DFT results

* Sc2MnB2 (P4/mbm, No. 127): r2SCAN meta-GGA formation energy -0.45 eV per atom
* BiAuSc2O6 (I4/mcm): r2SCAN+rVV10 formation energy -2.21 eV per atom